Computed values

Q: What does r2SCAN meta-GGA give for the (100) surface of LaZnRhGe2 [I-4m2] (6.2 Å film)?
A: The workfunction is 3.83 eV.

Q: What does r2SCAN meta-GGA give for As on the S site (As_S) (next to 1 Cr, 2 Ga and 1 Mg) in MgCrGaS₄ [Imma] (sublattice concentration 1/16)?
A: The lattice parameter along the a axis is 7.178 Å, the unit-cell edge length b is 7.228 Å, the c-axis lattice parameter is 10.46 Å, the mean dopant-site bond length (CN = 4) is 2.528 Å and the ΔV_atom/V_atom is 1.039 %.

Task: estimate the HSE06 hybrid DFT result for a neutral Ni vacancy in TaNiGe [P-62m] (27-atom cell).
Answer: near-Fermi-level density of states (DOS, window half-width ≈ 0.4 eV) 0.383 states/eV per atom

Q: What does TASK give for Se on the As site (Se_As) (site 1 of 2) in ordered AlP₀.₄As₀.₆ [C2] (16.7% Se substitution)?
A: The theoretical largest spacing between adjacent energy levels near the Fermi level is 2.318 eV and the theoretical gap between the highest occupied and lowest unoccupied levels is 0.000 eV.